First-principles data

Al1 Cl6 Y1 [C2], (001) biaxial strain, ε = -1%; HSE06+D3; unit cell dimension a 6.378 Å; unit cell dimension b 11.05 Å; c lattice constant 6.427 Å; mass density 2.557 g cm⁻³; nearest-neighbor distance averaged over all atoms 2.365 Å; smallest first-neighbour distance of chlorine 2.321 Å
Ca1 O6 Se1 Zr1 [P312], (112̄0) in-plane biaxial strain of +1.6%, no out-of-plane cell relaxation; DFT-PBEsol (remark: doubtful); harmonic average of the effective mass of holes over crystal directions 5.565 m_e
Cu1 Mo1 P2 Se6 [C2/m]; PET-OMat-S (machine-learned potential) (remark: doubtful: it includes the strain energy of another functional's geometry); E − E(C2 ordering) -0.803 meV atom⁻¹
F6 Ga1 Hg1 In1 [P312]; DFT-r2SCAN; mass density 5.438 g cm⁻³; nearest-neighbor distance averaged over all atoms 2.044 Å; unit cell dimension a 5.769 Å; c lattice constant 5.288 Å; mean bond length between the Hg site and its 6 nearest neighbours 2.330 Å